{"formula": "Nb3W", "sg": "Fm-3m", "xc": "LDA", "electronic density of states near the Fermi level (within about 0.2 eV) [states/eV per atom]": 1.018, "⟨vF⟩ [10⁵ m/s]": 6.174}
{"formula": "W₄ZrSc", "sg": "F4̄3m", "xc": "PET-OMAD-S (machine-learned potential)", "atomic volume [Å³/atom]": 18.1}